First-principles data

Task: estimate the hybrid DFT (HSE06) result for HfNi2Al5 in I4/mmm (-4.5% biaxial strain in the (001) plane).
Answer: theoretical band gap 0.00 eV

Q: What does DFT (LDA) give for the Ti-Ta-Hf compound Ti2Ta3Hf3 in #71?
A: The theoretical band gap is 0.00 eV.

Task: estimate the r2SCAN+D3(BJ) result for GeSe2 in R-3m.
Answer: density of states within about 0.2 eV of the Fermi level 0.271 states/eV per atom and mean Fermi velocity 3.138 10⁵ m/s

Q: What does DFT (r2SCAN) give for the Ta-Fe compound TaFe in #221 (spins up-up-down-down) (remark: doubtful)?
A: The energy relative to the parallel start is 78.20 meV per Fe atom.

Q: What does DFT (r2SCAN) give for Ba3SrZn3H14 (barium strontium zinc hydride) in #157?
A: The hole mass (harmonic mean over directions) is 0.619 m_e.

Task: estimate the DFT (r2SCAN) result for Ag in Fm-3m (+1.5% biaxial strain in the (111) plane).
Answer: density of states within about 0.2 eV of the Fermi level 0.260 states/eV per atom and mean Fermi velocity 14.67 10⁵ m/s

Q: What does DFT (r2SCAN) give for CaSe2 (calcium selenide) in #15 (remark: doubtful)?
A: The electron effective mass is 0.15 electron masses.

Task: estimate the MACE-MPA-0 (machine-learned potential) result for SrLa2SnO6 (strontium lanthanum tin oxide) in #146 (+2% biaxial strain in the (0001) plane).
Answer: energy relative to the unstrained cell 8.778 meV/atom and mean in-plane stress, positive in tension 4.274 GPa

Task: estimate the hybrid DFT (HSE06) result for Cs2TiF2I4 in C2/m (on the lattice of Cs2TiF2Br4).
Answer: theoretical smallest direct gap 1.554 eV and median energy of the optical transitions 7.176 eV

Task: estimate the GAM result for the Ti-Co-Ni compound TiCo2Ni in #119 (remark: doubtful).
Answer: magnetic moment 0.62 μB per atom

Task: estimate the hybrid DFT (HSE06) result for AgSnZnMnSe4 in C2 (spins up-up-down).
Answer: magnetic moment 0.17 μB per atom

Q: What does DFT (PBEsol) give for C40 TiSi2 in P6222?
A: The density of states within about 0.2 eV of the Fermi level is 0.398 states/eV per atom.

Q: What does r2SCAN+SOC give for rock-salt YC?
A: The volume is 16.4 Å³ per atom.

Q: What does DFT (PBEsol) give for mu-Nb6Co7 in R-3m?
A: The density of states within about 0.4 eV of the Fermi level is 1.264 states/eV per atom, the spin polarisation near the Fermi level is -2.24 % and the largest spin moment on one atom is 0.600 μB.

Q: What does MS-PBEl give for Ca2TaZrO6 in R3?
A: The theoretical band gap is 0.00 eV.

Task: estimate the PET-MAD-S 1.6 (machine-learned potential) result for the Zr-Pt-In-Ga compound Zr4PtIn2Ga in #107.
Answer: formation energy -0.56 eV per atom

Task: estimate the DFT (PBEsol) result for the Mo-Mn-Pd compound MoMn3Pd12 in #123 (at 1.5 GPa).
Answer: density of states within about 0.4 eV of the Fermi level 0.869 states/eV per atom, spin polarisation near the Fermi level 20.37 % and largest spin moment on one atom 3.771 μB

Q: What does evGW0@r2SCAN give for ordered Mg0.5Zn0.5GaAlO4 in #44 (-1% biaxial strain in the (001) plane)?
A: The theoretical smallest direct gap is 6.493 eV and the median energy of the optical transitions is 14.56 eV.

Q: What does SevenNet-l3i5 (machine-learned potential) give for LaLu5N6 (lanthanum lutetium nitride) in #12?
A: The formation energy is -1.77 eV per atom.

Task: estimate the vdW-DF-cx result for the Sc-Co-In compound Sc5Co4In in #123 (remark: doubtful: it includes the strain energy of another functional's geometry).
Answer: formation energy -0.41 eV per atom

Q: What does WC give for the Hf-Ta-Bi compound Hf2Ta3Bi4 in #8 (on the lattice of Hf2Ta3Sb4)?
A: The theoretical band gap is 0.00 eV.

Task: estimate the DD-r2SCANH+SOC result for C1 Cl2 O1 S1 in #14.
Answer: theoretical band gap 5.77 eV

Q: What does EAM (force field) give for the Ta-Ni compound Ta6Ni7 in #166?
A: The shear modulus (Hill average) is 51.98 GPa, the Young's modulus (Hill average) is 140.9 GPa, the elastic constant C11 is 249.7 GPa, the elastic constant C12 is 131.9 GPa, the elastic constant C13 is 104.5 GPa and the elastic constant C33 is 284.0 GPa.

Q: What does r2SCAN+rVV10 give for PtIrGeSi in Pm (+0.75% biaxial strain in the (010) plane)?
A: The theoretical band gap is 0.00 eV.